Calculated properties

1. elementary step Al(CH3CH(CH2)CH3)3I* → Al(CH3CH(CH2)CH3)3* + I* over the Al–Sc-terminated (111) surface of Al3Sc: harmonic transition-state theory on RPBE//rev-vdW-DF2 base-10 logarithm of the per-site reverse rate constant in s⁻¹ at 300 °C and unit coverages 10.5
2. reaction Al(CH3CH(CH2)CH3)(EtCp)* → Al(CH3CH(CH2)CH3)* + (EtCp)* on Al/Co-terminated CoAl(110): harmonic transition-state theory on optB88-vdW//rev-vdW-DF2 (remark: the same calculation in rev-vdW-DF2 missed its lab check on barriers) base-10 logarithm of the per-site reverse rate constant in s⁻¹ at 300 °C and unit coverages 8.1